Simulation summary

rhombohedral Fe2BaB2O7 (R32), point defect N_O (2-fold site), 1 in 28 / mBEEF (remark: not the ground state; doubtful: it includes the strain energy of another functional's geometry) / substitution energy E_sub 4.93 eV